compound & symmetry & method & result \\
\hline
Rb$_{3}$ClF$_{2}$ & No. 71 & r²SCAN+rVV10 shifted to the HSE06 gap & refractive index n (λ → ∞) 1.48; ε$_{inf}$ 2.20; n at 589 nm 1.49; birefringence Δn at long wavelengths 0.005; Δn at 589 nm 0.005; Abbe number 64 \\
YbThSi$_{2}$O$_{7}$ & No. 5 & r²SCAN shifted to the HSE06 gap & refractive index n (λ → ∞) 1.90; ε$_{inf}$ 3.62; n at 589 nm 2.11; birefringence Δn at long wavelengths 0.138; Δn at 589 nm 0.231; energy at which direct absorption first reaches 1 per micrometre 1.91 eV \\
KNa$_{2}$BN$_{2}$ & No. 139 & r²SCAN shifted to the HSE06 gap & refractive index n (λ → ∞) 1.75; ε$_{inf}$ 3.08; n at 589 nm 1.79; birefringence Δn at long wavelengths 0.187; Δn at 589 nm 0.202; Abbe number 28 \\
Rb$_{2}$MoO$_{4}$ & No. 12 & r²SCAN shifted to the HSE06 gap & refractive index n (λ → ∞) 1.74; ε$_{inf}$ 3.02; n at 589 nm 1.77; birefringence Δn at long wavelengths 0.018; Δn at 589 nm 0.019; Abbe number 36 \\
Ba2SrU3N8 & R3m & r²SCAN shifted to the HSE06 gap & refractive index n (λ → ∞) 2.57; ε$_{inf}$ 6.61; n at 589 nm 2.80; birefringence Δn at long wavelengths 0.359; Δn at 589 nm 0.468; energy at which direct absorption first reaches 1 per micrometre 2.57 eV \\
SrLa$_{2}$S$_{2}$F$_{4}$ & No. 139 & r²SCAN shifted to the HSE06 gap & refractive index n (λ → ∞) 2.07; ε$_{inf}$ 4.29; n at 589 nm 2.15; birefringence Δn at long wavelengths 0.108; Δn at 589 nm 0.137; energy at which direct absorption first reaches 1 per micrometre 3.52 eV \\
Nb$_{3}$SBr$_{6}$Cl & No. 156 & r²SCAN+rVV10 shifted to the HSE06 gap & refractive index n (λ → ∞) 2.64; ε$_{inf}$ 6.96; n at 589 nm 2.72; birefringence Δn at long wavelengths 0.358; Δn at 589 nm 0.668; energy at which direct absorption first reaches 1 per micrometre 1.61 eV \\
Cs3K3HgF8 & R-3m & r²SCAN shifted to the HSE06 gap & refractive index n (λ → ∞) 1.47; ε$_{inf}$ 2.17; n at 589 nm 1.48; birefringence Δn at long wavelengths 0.005; Δn at 589 nm 0.005; Abbe number 63 \\